DFT results

HSE06-D3(BJ)//r2SCAN+rVV10 with a ωB97M-V cluster correction run on a-SiO₂ (4.1 OH/nm²), reaction O-H* + SiH3(NiPr2) → O-SiH2(NiPr2)* + H2 (first ligand exchange), 1.45 nm² cell (remark: not checked against measurements; one patch of a glass that a learned potential made) finished: adsorption energy before reaction (negative if bound) = -1.18 eV
RPBE//r2SCAN+rVV10 run on Si(100)-(2×1), with one H on each dimer atom, reaction Si-H* + Mn(EtCp)2 → Si-Mn(EtCp)* + EtCpH (ligand exchange on a hydrogen-ended surface), 1.18 nm² cell (remark: not checked against measurements; the gas's spin state is unsure) finished: adsorption energy before reaction (negative if bound) = -0.38 eV, reaction energy (from the separated reactants to the separated products) = 0.12 eV